First-principles data

| Crystal | Space group | Theory | Result |
|---|---|---|---|
| C₇H₄O₂ClF | No. 2 | r2SCAN+rVV10 | E(VB) − E(VB−1) 0.00 eV |
| HgB₂C₈N₈ | No. 164 | r2SCAN+rVV10 | mn* parallel to the (001) plane 1.2 m_0; electron mass parallel to the c-axis 2.1 m_0 |
| CsLi₂ScI₆ | No. 148 | HSE06 hybrid DFT | calculated smallest direct band-gap energy Eg,dir 3.56 eV; calculated band-gap energy (incl. SOC) 3.12 eV; calculated minimum direct band gap with spin-orbit coupling 3.19 eV |
| ordered ScGa₀.₂Al₀.₈ | No. 123 | r2SCAN meta-GGA | reflectance at a wavelength of 450 nm 56 %; reflectance at a wavelength of 550 nm 60 %; reflectance at a wavelength of 633 nm 61 %; reflectance at a wavelength of 650 nm 61 % |
| C₁₀H₁₃ClN₆O₃ | No. 2 | r2SCAN+rVV10 | calculated Eg 3.4 eV |
| CaIr2GaP | P4/nmm | r2SCAN meta-GGA | ρλ along the worst axis 18.3 ×10⁻¹⁶ Ω m² |
| Ba₂FeNbO₆ | No. 164 | r2SCAN+U shifted to the HSE06 gap | long-wavelength index of refraction 2.17; electronic part of the relative permittivity (εel) 4.73; index of refraction n for 589 nm light 2.26; Δn (long-wavelength limit) 0.025; double refraction for 589 nm light 0.030; Vd 19 |
| MgMn₄Si₈O₂₂ | No. 1 | r2SCAN+U | nearest-neighbour bond length d(Si–O) 1.59 angstrom; nearest-neighbour bond length d(Mn–O) 1.83 angstrom; nearest-neighbour bond length d(Mg–O) 1.91 angstrom |